{"formula": "manganese aluminum tin carbide Mn4AlSnC2", "sg": "P-6m2, No. 187", "case": "neutral vacancy on the C sublattice (VC), 32-atom cell, from the pure elements", "xc": "SevenNet-l3i5 (machine-learned potential)", "remark": "not the ground state; doubtful: it relaxed to a cell whose proportions differ from the given one's by over 8%", "ΔEf [eV]": 0.42}
{"formula": "Ag3PSe4", "sg": "Pmn2_1, No. 31", "case": "Sb-on-Se substitution (SbSe) (site 1 of 3), 1 in 16", "xc": "r2SCAN+rVV10", "remark": "doubtful: it includes the strain energy of another functional's geometry", "substitution energy E_sub [eV]": 1.14}
{"formula": "Ti-Rh-Ni compound Ti6RhNi5", "sg": "C2/m, No. 12", "case": "(100) face, 19.1 Å film", "xc": "r²SCAN", "remark": "doubtful: it includes the strain energy of another functional's geometry", "surface formation energy [J/m²]": 1.98}
{"formula": "zirconium aluminum nitride Zr5Al3N", "sg": "P6_3/mcm, No. 193", "case": "S-on-N substitution (SN), 1 in 4", "xc": "LDA", "DOS within ~0.4 eV of EF [states/eV per atom]": 0.750}
{"formula": "TiTaW", "sg": "P3m1", "xc": "r²SCAN", "lattice parameter a [angstrom]": 4.532, "cell parameter along the c axis [angstrom]": 2.832}
{"formula": "Mo2TiSi2C5", "sg": "P3m1, No. 156", "case": "neutral vacancy on the C sublattice (VC) (site 1 of 5), 40-atom cell", "xc": "r2SCAN+SOC", "DOS within ~0.4 eV of EF [states/eV per atom]": 0.473}
{"formula": "V3AgS6", "sg": "R-3", "xc": "PBEsol", "formation energy per atom [eV atom⁻¹]": -0.84}
{"formula": "CrB-type SrGe", "case": "(001) face, 6.2 Å film", "xc": "LDA", "remark": "doubtful: it includes the strain energy of another functional's geometry", "surface formation energy [J/m²]": 0.84}